Relaxed structures from a DFT study of Ge on Al's site in YAl3N4 (Cm)

They can include metastable forms and reference structures, such as a clean host or a free molecule. Learned potentials proposed many of the starting structures, and made any amorphous part.

A periodic cell (Al26GeN36Y9, charge -3), relaxed in r2SCAN with forces of up to 0.21 eV/Å left:
72
Lattice="0 -9.8123 0 9.1326 0 5.0285 -8.6343 -4.9061 5.0669" pbc="T T T"
N 0.04 -8.216 1.231
N 0.042 -1.591 1.227
N 0.176 -4.903 1.323
N 2.553 -9.808 1.603
Al 1.72 -8.211 2.036
Al 1.72 -1.593 2.032
Al 1.878 -4.904 2.058
Al -1.383 -8.181 2.409
Al -1.324 -4.905 2.42
Al -1.381 -1.628 2.408
Al 4.313 -9.815 2.526
N -1.267 -9.81 3.437
N -1.189 -6.534 3.373
N 4.718 -4.909 3.397
N -1.193 -3.271 3.371
N 4.603 -8.144 3.497
N 4.594 -1.673 3.504
N 1.222 -8.192 3.859
N 1.343 -4.901 3.92
N 1.22 -1.606 3.85
N -4.492 -12.987 3.986
N -4.629 -9.817 3.978
N -4.491 -6.648 3.984
N 6.88 -9.818 4.304
Al 0.361 -9.808 4.394
Al 0.418 -6.551 4.395
Al 6.335 -4.909 4.438
Al 0.418 -3.25 4.387
Al -5.458 -11.467 4.489
Al -5.457 -8.165 4.49
Al 6.214 -8.176 4.552
Al 6.209 -1.643 4.558
Al -5.209 -4.91 4.762
Y 3.269 -4.912 5.045
Y 3.057 -11.487 5.088
Y -2.727 -9.815 5.079
Y 3.073 -8.156 5.079
Y -2.533 -6.468 5.172
Y -2.533 -3.354 5.172
N -3.67 -4.915 5.961
N 0.415 -12.777 6.316
N 0.396 -6.83 6.337
N -2.533 -11.462 6.446
N 3.358 -9.82 6.376
N -2.536 -8.17 6.449
N 3.445 -6.53 6.389
N 3.448 -3.3 6.395
N -5.838 -11.461 6.513
N 0.139 -9.809 6.527
N -5.837 -8.163 6.51
N 6.062 -4.911 6.483
N 5.989 -8.149 6.567
N 5.99 -1.668 6.57
Ge -0.486 -4.902 6.926
Al -0.788 -11.425 7.119
Al 5.068 -9.817 7.125
Al -0.795 -8.199 7.126
Al 5.111 -6.552 7.191
Al 5.112 -3.268 7.193
Al -4.068 -11.482 7.51
Al 1.917 -9.817 7.529
Al -4.07 -8.145 7.512
Al 2.01 -6.513 7.549
Al 2.004 -3.313 7.546
N 2.056 -11.456 8.501
N 2.058 -8.181 8.5
N 2.282 -4.914 8.598
N -1.424 -11.464 9.009
N -1.428 -8.164 9.014
Y 0.39 -4.899 9.828
Y 0.516 -11.441 10.067
Y 0.514 -8.179 10.065

A periodic cell (Al26GeN36Y9, charge -2, atomic moments summing to 0.6 μB), relaxed in r2SCAN with forces of up to 0.26 eV/Å left:
72
Lattice="0 -9.8123 0 9.1326 0 5.0285 -8.6343 -4.9061 5.0669" pbc="T T T"
N 0.064 -8.164 1.301
N 0.177 -4.906 1.32
N 0.064 -1.648 1.303
N 2.491 -9.81 1.61
Al 1.729 -8.172 2.101
Al 1.877 -4.906 2.062
Al 1.73 -1.638 2.099
Al -1.384 -8.18 2.43
Al -1.313 -4.907 2.433
Al -1.384 -1.632 2.431
Al 4.299 -9.812 2.465
N -1.244 -9.812 3.447
N -1.202 -6.544 3.387
N 4.721 -4.907 3.398
N -1.202 -3.268 3.384
N 4.677 -8.191 3.457
N 4.675 -1.62 3.459
N -4.565 -12.989 3.928
N 1.237 -8.17 3.947
N -4.567 -6.639 3.927
N 1.326 -4.905 3.92
N 1.238 -1.637 3.944
N -4.611 -9.813 3.99
N 7.12 -9.814 4.219
Al 0.377 -9.811 4.447
Al 0.399 -6.52 4.436
Al 6.327 -4.908 4.447
Al 0.401 -3.289 4.432
Al -5.472 -11.449 4.488
Al -5.474 -8.179 4.489
Al 6.292 -8.202 4.509
Al 6.291 -1.613 4.511
Al -5.259 -4.907 4.706
Y 3.243 -4.913 5.028
Y 3.155 -11.463 5.054
Y -2.703 -9.814 5.096
Y 3.16 -8.174 5.052
Y -2.632 -6.476 5.098
Y -2.629 -3.341 5.099
N -3.736 -4.908 5.887
N -2.526 -11.478 6.43
N 3.361 -9.818 6.386
N -2.527 -8.15 6.431
N 3.435 -6.54 6.357
N 3.437 -3.285 6.358
N -5.823 -11.465 6.533
N 0.123 -9.812 6.532
N -5.822 -8.16 6.532
N 6.002 -8.175 6.53
N 0.342 -6.684 6.461
N 6.062 -4.908 6.482
N 0.346 -3.129 6.453
N 6.003 -1.641 6.529
Ge -0.691 -4.908 6.734
Al 5.065 -9.815 7.138
Al 5.107 -6.556 7.144
Al 5.108 -3.26 7.144
Al -0.813 -11.452 7.15
Al -0.814 -8.174 7.153
Al -4.04 -11.486 7.51
Al 1.903 -9.815 7.514
Al -4.039 -8.14 7.512
Al 2.034 -6.534 7.551
Al 2.035 -3.284 7.55
N 2.046 -11.44 8.502
N 2.045 -8.192 8.501
N 2.172 -4.909 8.527
N -1.428 -11.458 9.014
N -1.431 -8.169 9.017
Y 0.539 -4.909 10.022
Y 0.507 -11.449 10.073
Y 0.506 -8.173 10.073
